Computed values

Formula	Space group	Theory	DD-r²SCANH E_g(min. direct) − E_g(fundamental) [eV]
K4SnSe4	Pnma	DD-r²SCANH with spin-orbit coupling	0.00
CuSi2P3	Cc	DD-r²SCANH with spin-orbit coupling	0.00
barium tetragermanate-type BaSi4O9	P321	DD-r²SCANH with spin-orbit coupling	0.00
Cs3GeSe3	C2/c	DD-r²SCANH with spin-orbit coupling	0.01
stannite Cu2ZnSiTe4	I-42m	DD-r²SCANH with spin-orbit coupling	0.11
monoclinic germanium arsenide	-	DD-r²SCANH with spin-orbit coupling	0.00
clinopyroxene zinc metasilicate	-	DD-r²SCANH with spin-orbit coupling	0.15
Y2P4O13	C2221	DD-r²SCANH with spin-orbit coupling	0.00